Q: What does r²SCAN give for Na₅CaH₇ (space group #63)?
A: The occupation n_1s per H atom is 1.6 and the DOS-weighted average of E − E_VBM over occupied H 1s states is -0.90 eV.